{"formula": "(110) surface of NiAl, initially bare, with 8.7 chlorine atoms added per square nanometer", "case": "recoil ejection of Cl from the surface, kick along the outward normal to the Cl atom, which has 1 Cl-Ni and 2 Cl-Al bonds to the surface and is outermost, 0.92 nm² cell at 0 K, one trajectory after a recoil of 3.829 eV", "xc": "r2SCAN molecular dynamics", "remark": "the fragment may still share charge with the slab where its flight was stopped", "Cl rise (t = 13.2 fs) [Å]": 0.58, "Cl rise (t = 24.57 fs) [Å]": 1.03, "Cl rise (t = 40.43 fs) [Å]": 1.56, "Cl rise (t = 55.98 fs) [Å]": 2.00, "Cl rise (t = 78.04 fs) [Å]": 2.53, "Cl rise (t = 101.41 fs) [Å]": 3.02}
{"formula": "initially clean Pt(111) surface with Cl at a coverage of 1.2 × 10¹⁴ cm⁻²", "case": "recoil ejection of Cl from the surface, one trajectory with 3.014 eV imparted along the outward normal to the topmost atom, Cl, held to the surface by 3 Cl-Pt bonds, 0.80 nm² surface cell at 0 K", "xc": "r2SCAN molecular dynamics", "Cl rise (t = 14.49 fs) [Å]": 0.57, "Cl rise (t = 27.71 fs) [Å]": 1.01, "Cl rise (t = 47.81 fs) [Å]": 1.53, "Cl rise (t = 73.92 fs) [Å]": 2.03, "Cl rise (t = 105.18 fs) [Å]": 2.50}